DFT results

Within PBE0@PBE, a neutral missing O atom (6-fold site) in Rb2Hf2O5 (space group P4/mmm) (36 atoms per supercell) is found to have a computed max. energy gap near E_F of 2.533 eV and a computed energy of the lowest unoccupied state relative to the highest occupied state of 2.533 eV.